DFT results

harmonic transition-state theory on optB88-vdW//rev-vdW-DF2 run on the reaction CH2CH2I* → C2H4* + I* on Ru(0001) (remark: the same calculation in rev-vdW-DF2 missed its lab check on barriers; no saddle, as the path falls straight to the products; a reactant or product has no intact minimum) finished: log10 of the reverse rate constant in s⁻¹ at 300 °C, per site at unit coverages = -3.8
HSE06 ΔSCF on r2SCAN+rVV10 geometries run on bare α-Al2O3(0001), surface Al atom (bonded to 3 O, and to N of the adsorbate; 0.3 Å above the adsorbate-free surface's top heavy atom; one of 2 alike) beside intact adsorbed ZrCp(NMe2)3, coverage 0.73 per nm² (remark: its lab check passed, but had no case like this; partly dissociated, with a bond stretched by over 18%; its calibration, in a metal, may not carry over; at best metastable, as a reacted form is lower) finished: Al 2p3/2 XPS peak position on a binding-energy scale zeroed at the adsorbate-free surface's vacuum level and calibrated with one measured line = 78.00 eV
rev-vdW-DF2 run on reaction acac* → CH3C(CH)O* + CH3CO* on Al/Co-terminated CoAl(110), acac: acetylacetonate (remark: this method missed its lab check) finished: forward barrier E_a,fwd, referenced to the adsorbed reactant = 0.64 eV
r2SCAN+rVV10 run on supported Rh_6 cluster on bare ZrN(100), unreacted on the surface (remark: this method missed its lab check) finished: energy of the heaped or upright form less the flat-lying form = -0.55 eV
r2SCAN on r2SCAN+rVV10 geometries run on bare Co(0001), surface Co atom (bonded to 9 Co, and to Mo of the adsorbate; 0.1 Å below the adsorbate-free surface's top heavy atom) beside reacted MoOCl4 (split into Cl2MoO (on Co) and 2 × Cl (on Co)), coverage 1.19 per nm² (remark: other products may be lower) finished: Q_Bader of Co (ground state) = -0.27 e, Bader charge of Co with the core hole (hole charge included) = -0.31 e, m_spin at the Co site (ground state) = 1.35 μ_B, local spin moment of Co in the presence of the core hole = 0.26 μ_B
DD-RSH-CAM run on alpha-GeTe [R3m], interstitial O (remark: a further charge may be stable; a lower state may be missing; this method missed its lab check) finished: most positive stable charge state = 0.00 e, lower limit of the stable charge states = -2 e
PBE0-D3(BJ)//ωB97X-D3(BJ) run on the gas-phase dissociative electron attachment e⁻ + Si(iBu)F3 → Si(iBu)F2 + F⁻ (remark: not checked against measurements) finished: thermochemical threshold at 0 K = 3.55 eV
RPBE on rescaled r2SCAN geometries run on cubic CoSi₂ [Fm3̄m, no. 225], free-standing 1.13 nm thick (110) film, 6 monolayers finished: density of states at the Fermi level = 0.413 states/(eV atom)
r2SCAN with a full core hole run on amorphous In-Ga oxide (In:Ga = 3:1), O atom (of a hydroxyl; neighbours In at 2.19 Å (which has 6 O), In at 2.29 Å (6 O), In at 2.33 Å (6 O); H at 0.992 Å; 0.99 Å from the defect) at interstitial H (charge +1; as a hydroxyl; nearest metals In at 2.7 Å, In at 2.8 Å, In at 2.8 Å, In at 3.0 Å and In at 3.0 Å) (remark: such values missed their lab check; a learned potential made the glass; includes a lasting rearrangement of the glass) finished: O K-edge XAS onset shift vs. the same atom in the defect-free structure = 1.18 eV, E_centroid(with defect) − E_centroid(without defect) for the same atom's O K-edge absorption = 0.69 eV
LAK + Boltzmann transport with a constant mean free path run on orthorhombic NbRh [Pmma, no. 51], structure optimized with r2SCAN, axes chosen so that a > c > b (remark: the same calculation in r2SCAN missed its lab check) finished: ordinary low-field Hall coefficient R_H for B ∥ a at 295 K (negative for electrons) = 0.048 ×10⁻¹⁰ m³/C, 295 K ordinary Hall coeff. (low field, B along b, − for electrons, + for holes) = 1.94 ×10⁻¹⁰ m³/C, ordinary weak-field Hall coefficient at 295 K with the field along the c axis (negative for electron-like carriers) = 1.19 ×10⁻¹⁰ m³/C, 295 K ordinary Hall coeff. (low field, avg. over directions, − for electrons, + for holes) = 1.06 ×10⁻¹⁰ m³/C
scalar-relativistic MP2 run on isolated neutral Pd–Pb atom pair, lowest state found, E(AB) − E(A) − E(B) (remark: not checked against measurements; lacks spin-orbit coupling, which matters here) finished: pair interaction energy at an interatomic distance of 2 Å = -0.116 eV, pair interaction energy at an interatomic distance of 2.2 Å = -2.194 eV, pair interaction energy at an interatomic distance of 2.4 Å = -2.551 eV
DFT-r2SCAN run on amorphous oxide of In and Zn in the atomic ratio 1:3, O atom (bonded to 4 Zn; 3.26 Å from the defect) (the lower in shift of 2 such) at an O vacancy holding one H (charge -1; as H on metal; the missing O was bonded to 1 In and 3 Zn; nearest metals Zn at 1.5 Å, Zn at 2.0 Å, Zn at 2.1 Å, In at 2.1 Å and In at 3.5 Å) (remark: not checked against measurements; a learned potential made the glass; it may ionize in a larger cell; metals trap two of the electrons, and in HSE06 such forms are almost never as stable as charge +1; without the cell's charged background, about 0.2 eV higher per unit of positive charge; with the core hole its sign may differ) finished: initial-state O 1s core-level binding energy shift relative to the O average in the defect-free film = 0.02 eV, O 1s binding energy shift without final-state effects, relative to the same atom in the absence of the defect = -0.15 eV
rev-vdW-DF2 run on CH₂OH adsorbed on the Al-terminated θ-CuAl₂(001) surface finished: Bader charge on the adsorbate (net) = -0.88 e, ΔΦ upon adsorption (1 adsorbate per 1.46 nm²) = -0.24 eV, highest-frequency harmonic mode of the adsorbate = 3494 cm^-1
DFT-r2SCAN run on low-density a-InGaZnO₄ model with ρ = 5.24 g·cm⁻³, O atom (bonded to 1 In, 1 Ga and 2 Zn; 3.50 Å from the defect) at interstitial H (charge -1; as H on metal; nearest metals In at 1.8 Å, In at 2.9 Å, Zn at 3.3 Å, In at 3.4 Å and Zn at 3.5 Å) (remark: such values missed their lab check; a learned potential made the glass; usually not the lowest form at this charge) finished: ¹⁷O quadrupole coupling C_Q (eQV_zz/h) = 1.57 MHz, asymmetry parameter of the nuclear quadrupole interaction = 0.56
DLPNO-CCSD(T)/CBS//B3LYP-D4 plus ωB97M-V/SMD solvation run on the aqueous cleavage of the Si-C bond of Si(CH3)2(OH)-CH3 (a cluster model of a low-k organosilicate) by acid hydrolysis with H3O⁺, 3 further explicit waters, etchant at 1 mol/L, an alternative to the lowest path found, direct path with no adduct (remark: this method missed its lab check; probably too high, as the hydronium must stay beside the bond) finished: Gibbs energy of activation at 25 °C taken as the largest increase from the reactants or any preceding minimum = 175.9 kJ mol⁻¹
r2SCAN+rVV10 run on aniline adsorbed on α-cristobalite SiO2(101) with 4.9 F per nm², adsorbed as the whole molecule, 0.61 per square nanometre finished: surface deformation energy = 0.03 eV, adsorbate contribution to the deformation energy = 0.00 eV, interaction energy of the deformed adsorbate and surface = -0.52 eV, ΔE_c,nl on adsorption (nonlocal dispersion term) = -0.27 eV
r2SCAN+rVV10 run on monoclinic ZrO₂(001) hydroxylated to 7.5 bridged OH groups/nm², surface Zr atom (bonded to 6 O, and to Cl of the adsorbate; 1.1 Å below the adsorbate-free surface's top heavy atom) beside the adsorbed product of the step O-H* + HfCl4 → O-HfCl3* + HCl, adsorbate coverage of 0.93 per nm² (remark: the product may have lower forms) finished: shortest Zr–O bond = 2.00 angstrom, d_max(Zr–O) = 2.29 angstrom, r(Zr_surf–Cl_ads) = 2.90 angstrom
binary-encounter-Bethe (BEB) theory on Hartree-Fock orbitals with an ωB97M-V threshold run on gaseous SCl2, name: sulfur dichloride (remark: not checked against measurements) finished: electron-impact total ionization cross section (TICS) at 70 eV = 9.47 Å², electron-impact total ionization cross section (TICS) at 100 eV = 9.06 Å², electron-impact total ionization cross section (TICS) at 200 eV = 6.97 Å², electron-impact total ionization cross section (TICS) at 500 eV = 3.97 Å², electron-impact total ionization cross section (TICS) at 1000 eV = 2.38 Å²
r2SCAN+rVV10 run on m-HfO₂ (P21/c), coherent with the (101) plane of the polar phase at +1% biaxial strain, in its own most stable orientation (remark: the monoclinic phase is strongly distorted) finished: effective coordination number of Hf = 5.8, average length of bonds to Hf = 2.091 angstrom, effective coordination number of O = 2.9, average length of bonds to O = 2.092 angstrom
optB86b-vdW run on bilayer WSSe with the Se–Se interface (S–W–Se/Se–W–S) and AbA BcB stacking, stacking listed bottom to top, anions in uppercase (remark: not checked against measurements) finished: theoretical energy band gap = 1.45 eV
HSE06 on r2SCAN+rVV10 geometries run on Al_Zn substitutional defect at the 180° DW on (101̄0) in wz-ZnO, IDB*-type inversion domain wall (zigzag), defect in the +1 charge state, areal defect density 1/201 Å⁻² (remark: not checked against measurements; uncorrected for its images' field, which can attract the wall) finished: trapping energy of the defect at the domain wall, positive if attractive = 0.117 eV, absolute domain-to-domain energy difference of the defect = 0.003 eV
r2SCAN+rVV10 run on a free-standing (101) film of 6 cation layers cut from tetragonal (P42/nmc) Hf0.5Zr0.5O2, indexed on a 3.6 × 3.6 × 5.2 Å cell, Hf and Zr in alternate planes, with 2 H2O taken up on each face per 45 Å² cell (remark: the same calculation in HSE06 missed its lab check; sensitive to the arrangement of H; the k-mesh can miss a band edge) finished: bulk-referenced ionization potential on the side with the higher vacuum level = 7.17 eV, bulk-referenced IP of the surface with the lower vacuum energy = 7.01 eV
ωB97X-D3(BJ) run on the gas-phase insertion YCl3 + SiH2 → Y(SiH2Cl)Cl2 (remark: the bond is only partly broken in the product) finished: Y Hirshfeld charge (product) = 0.67 e, Si Hirshfeld charge (product) = 0.13 e
DFT (LDA) run on tetragonal P42/nmc HfO₂ with Sr substituting 3.12% of the cation sites and charge-compensating vacancies on 1.56% of the O sites, polar-phase (111) in-plane lattice, ε_∥ = +3%, this phase in its lowest-energy epitaxial orientation, single quasirandom Hf₃₁SrO₆₃ supercell (remark: not checked against measurements; the tetragonal cell is distorted, and is tetragonal only on average) finished: ε_∞ (mean) = 5.08